Bi substituting for In in D019 Ti3In in P63/mmc (1 in 6) was studied in r²SCAN, where its substitution energy equals 0.1 eV.
Within r2SCAN+rVV10+SOC, Si-site S in Ca3SiO in #74 (on 1 of 6 sublattice sites) is found to have a substitution energy of -0.6 eV.